Calculated properties

Crystal & Symmetry & Method & Result \\
\hline
AgInAl2Te4 & I-4 & LDA+SOC & density of states within about 0.2 eV of the Fermi level 0.081 states/eV per atom \\
hafnium platinum telluride HfPtTe₄ & C2/m & rev-vdW-DF2 & formation energy -0.5 eV per atom \\